At the HSE06 level, In substituting for Pb (next to 6 Se) in Pb5Se2Te3 (C2/m) (1 in 15) (remark: doubtful: it includes the strain energy of another functional's geometry) shows a substitution energy E_sub of 0.7 eV.
According to PET-MAD-S 1.6 (machine-learned potential), a calcium-for-tantalum substitution in TaPd (P4/nmm) (substitution level 1/16) has a substitution energy E_sub of 1.5 eV.
At the r2SCAN level, an arsenic-for-antimony substitution in SrBeSbH (P3m1) (substitution level 1/9) shows a substitution energy E_sub of -0.4 eV.
At the mBEEF level, Na substituting for In in Nb3In (Pm-3n) (1 in 8) (remark: doubtful: it includes the strain energy of another functional's geometry) shows a substitution energy E_sub of 3.7 eV.
According to r2SCAN, a zinc-for-copper substitution in Ba2Cu2Cd2S5 (C2/m) (substitution level 1/6) has a substitution energy E_sub of 0.4 eV.
At the PBEsol level, a selenium-for-oxygen substitution (site 2 of 2) in BeH2O2 (P2_12_12_1) (substitution level 1/16) shows a substitution energy E_sub of 5.1 eV.
According to MS-PBEl, a gallium-for-gold substitution in Hf5Co2Au (I4/mcm) (substitution level 1/4) (remark: doubtful: it includes the strain energy of another functional's geometry) has a substitution energy E_sub of 0.5 eV.
According to LDA, a cadmium-for-gallium substitution (site 3 of 3) in InGa5P6 (Pmm2) (substitution level 1/10) (remark: doubtful: it includes the strain energy of another functional's geometry) has a substitution energy E_sub of 1.5 eV.
According to r2SCAN+rVV10, a hafnium-for-niobium substitution in NbMo4 (I4/m) (substitution level 1/5) has a substitution energy E_sub of 0.0 eV.
At the vdW-DF3-opt2 level, Pd substituting for Si in stannite Cu2HgSiTe4 (I-42m) (1 in 4) (remark: doubtful: it includes the strain energy of another functional's geometry) shows a substitution energy E_sub of 0.4 eV.
At the HSE06 level, an iron-for-aluminum substitution in ordered Hf0.5Zr0.5In0.5Al0.5 (P4mm) (substitution level 1/8) (remark: doubtful: it includes the strain energy of another functional's geometry) shows a substitution energy E_sub of 1.1 eV.
At the MACE-MPA-0 (machine-learned potential) level, a gold-for-cobalt substitution in HfFeCo4 (F-43m) (substitution level 1/16) shows a substitution energy E_sub of 0.7 eV.
At the r2SCAN+SOC level, a silicon-for-carbon substitution (next to 3 Nb and 2 Ta) in ordered Ta0.5Nb0.5C (P-6m2) (substitution level 1/16) (remark: doubtful) shows a substitution energy E_sub of 3.4 eV.
At the PBEsol level, a hafnium-for-titanium substitution in Ti2InS (R-3m) (substitution level 1/14) shows a substitution energy E_sub of 0.2 eV.
According to HSE06, a silver-for-magnesium substitution in Li2CaMgCl6 (R3) (substitution level 1/4) (remark: doubtful: it includes the strain energy of another functional's geometry) has a substitution energy E_sub of 5.4 eV.
According to r2SCAN, a tungsten-for-scandium substitution in ScFe4Ga (F-43m) (substitution level 1/4) has a substitution energy E_sub of 1.5 eV.
At the BEEF-vdW level, a rubidium-for-potassium substitution in FrKCl2 (R-3m) (substitution level 1/7) (remark: doubtful: it includes the strain energy of another functional's geometry) shows a substitution energy E_sub of 0.0 eV.
At the HSE06+D3(BJ) level, Be substituting for S (site 1 of 2) in S (P32) (1 in 27) shows a substitution energy E_sub of 0.1 eV.
According to r2SCAN, B substituting for C (site 4 of 4) in Ta7VC8 (P-1) (1 in 16) has a substitution energy E_sub of 0.1 eV.
According to HSE06, a phosphorus-for-nitrogen substitution in Hf2InN (R-3m) (substitution level 1/7) has a substitution energy E_sub of 1.8 eV.
According to LDA, a cadmium-for-gallium substitution in AgZn2GaSe4 (Pm) (substitution level 1/4) (remark: doubtful: it includes the strain energy of another functional's geometry) has a substitution energy E_sub of 0.3 eV.
At the PBEsol level, an oxygen-for-nitrogen substitution in ordered In1.5Ga1.5NAs2 (Cm) (substitution level 1/6) (remark: doubtful) shows a substitution energy E_sub of -2.0 eV.
At the HSE06 level, a tin-for-aluminum substitution in Ir7Al (Fm-3m) (substitution level 1/4) shows a substitution energy E_sub of 1.9 eV.
At the PBEsol level, I substituting for S in GeS2 (I-42d) (1 in 20) shows a substitution energy E_sub of 1.2 eV.